Simulation summary

[r2SCAN+rVV10] orthorhombic TiGe₂(010)/hexagonal Al₅C₃N(0001) interface (remark: this method failed a lab check: work of separation): ideal work of separation = 0.728 J/m2
[r2SCAN+rVV10] P63/mmc Zr(10-11) on Pnma ZrPtGe(001): ideal work of separation = 4.26 J/m2, minimum atom–atom distance between film and substrate = 2.58 Å, work function difference (film minus the substrate) = -1.01 eV
[r2SCAN+rVV10 with HSE06 band edges] cubic TiN(100) contact to cubic Si(100), lattice match 4 (remark: this method failed a lab check: a barrier's change between two metals on one substrate): φ_Bn = 0.966 eV, φ_Bp = 0.149 eV [measured: TiN on Si: Schottky barrier for electrons = 0.49 eV, Schottky barrier for holes = 0.69 eV (p-type, as-deposited reactively sputtered TiN film)]
[r2SCAN+rVV10] cubic MgAl₂O₄(110)/tetragonal AlGaAs₂(112) [zincblende (110)] interface: ideal work of separation = 1.39 J/m2, minimum atom–atom distance between film and substrate = 1.80 Å, interface dipole potential step ΔV = -1.37 eV